Calculated properties

a film of orthorhombic perovskite SrRuO3(010) on cubic Pd3Sn(100) was studied in r²SCAN+rVV10, where its work of separation equals 2.38 J/m2, its closest atomic contact across the interface equals 2.13 Å and its ΔΦ (SrRuO3 relative to Pd3Sn) equals -0.122 eV.

Fm-3m KI(100) on Fm-3m Rb2SnCl6(100) was studied in r²SCAN+rVV10, where its work of separation equals 0.161 J/m2, its closest atomic contact across the interface equals 3.14 Å and its interface dipole Δ equals 0.314 eV.

Within r²SCAN+rVV10, a film of rhombohedral AgScO2(01-12) on orthorhombic ScAlN2(010) [wurtzite (10-10)], fit 2 is found to have a work of separation of 1.58 J/m2, a closest atomic contact across the interface of 2.15 Å and an interface dipole Δ of 0.498 eV.

the Ni(001)/baddeleyite-type HfO2(−111) interface was studied in r²SCAN+rVV10 (remark: this method failed a lab check: a work of adhesion's change between two substrates), where its work of separation equals 1.67 J/m2, its work of adhesion (limited to the metal's work of cohesion) equals 1.67 J/m2 and its contact angle (CA) equals 115 degrees.

a film of monoclinic SrNb2O6(010) on orthorhombic Sb2S3(100) was studied in r²SCAN+rVV10, where its work of separation equals 0.618 J/m2, its closest atomic contact across the interface equals 2.31 Å and its interface dipole Δ equals -0.275 eV.

Within r²SCAN+rVV10, a film of cubic ScAl3(111) on CsCl-type SmRh(111) is found to have a work of separation of 2.98 J/m2, a closest atomic contact across the interface of 2.47 Å and a ΔΦ (ScAl3 relative to SmRh) of 0.604 eV.

a film of face-centered cubic Ag(100) on cubic Fe(100) was studied in r²SCAN+rVV10, where its work of separation equals 3.09 J/m2, its closest atomic contact across the interface equals 2.75 Å and its ΔΦ (Ag relative to Fe) equals 0.483 eV.

Within r²SCAN+rVV10, a film of fcc Pd(111) on hexagonal SrAg5(0001), fit 2 is found to have a work of separation of 3.10 J/m2, a closest atomic contact across the interface of 2.69 Å and a ΔΦ (Pd relative to SrAg5) of 1.55 eV.